DFT results

DFT-PBEsol run on RbLiWO4(100) slab (I-4), 14.4 Å thick layer finished: IP = 6.91 eV
DFT-HSE06 run on Ba2YMoO6 (Fm-3m), tungsten incorporated on the molybdenum sublattice, 1 out of 4 finished: average DOS within approximately ±0.4 eV of the Fermi level = 0.331 states/eV per atom
DFT-HSE06 run on Li8PtO6 (R-3), manganese incorporated on the lithium sublattice (12-fold site), x_Mn = 12.5% finished: lattice constant c = 15.75 angstrom, average nearest-neighbor distance at the 12-coordinate dopant site = 2.485 angstrom, relative change in volume per atom = 12.34 %
r2SCAN+SOC run on CaAuAl (P4/nmm) finished: average DOS within approximately ±0.2 eV of the Fermi level = 0.478 states/eV per atom
r2SCAN+rVV10 run on La4PtNiPd2 (Pmm2) finished: average DOS within approximately ±0.4 eV of the Fermi level = 0.729 states/eV per atom, La4PtPd3–La4PtNi3 mixing energy (Pmm2 endmembers as reference) = 6.967 meV per atom
DFT-HSE06 run on CdZnS2 (Pmc21) finished: ΔE_f = -0.87 eV per atom
DFT-r2SCAN run on Fe2Co3Ni3 (P-1) finished: average DOS within approximately ±0.4 eV of the Fermi level = 0.901 states/eV per atom, spin polarization around the Fermi energy = -69.48 %, highest spin moment of any atom = 2.875 μ_B
DFT-r2SCAN run on CsIn5S8 (C2/m), neutral sulfur vacancy defect (site 2 of 4), relative to the pure elements, supercell of 28 atoms finished: energy of formation = 2.33 eV
DFT-PBEsol run on InAl4PSb4 (I-4) (remark: doubtful) finished: low-frequency dielectric constant = 14.2
MVS run on KRhTe2 (R3m) finished: reciprocal of the direction-averaged inverse hole effective mass = 0.652 mₑ
optB88-vdW run on Mg6ZnAl (P3m1) finished: average DOS within approximately ±0.4 eV of the Fermi level = 0.398 states/eV per atom
DFT-r2SCAN run on Fe3Pd13 (Amm2), Ag substituting for Pd (site 3 of 7), 1 in 26 finished: average DOS within approximately ±0.4 eV of the Fermi level = 0.716 states/eV per atom, spin polarization around the Fermi energy = -48.39 %, highest spin moment of any atom = 3.581 μ_B
HSE12 run on TaMn2Si (Fm-3m), zinc incorporated on the silicon sublattice, 1 out of 8 (remark: doubtful: the cells may be in different spin or electronic states, so their differences needn't come from the stated change) finished: average DOS within approximately ±0.4 eV of the Fermi level = 0.171 states/eV per atom, highest spin moment of any atom = 0.975 μ_B
PET-OMat-S (machine-learned potential) run on MoRu3Ni2 (Amm2) finished: ΔE_f = 0.04 eV per atom
SevenNet-0 (machine-learned potential) run on CaNiGe(100) slab (P4/nmm), 6.2 Å thick layer finished: E_surf = 0.73 J/m^2
DFT-r2SCAN run on MgRhNiIn (F-43m), neutral Mg vacancy, 32-atom cell finished: average DOS within approximately ±0.4 eV of the Fermi level = 0.404 states/eV per atom